Computed values

CsBiF$_4$ (#166), at a pressure of 6 GPa by DFT (r2SCAN) => atomic volume 18.0 Å^3/atom
MnP-type PdGe, [100]–[001] shear strain: +3.6% by DFT (r2SCAN) => N(E) within ~0.2 eV of E$_F$ 0.248 states/eV per atom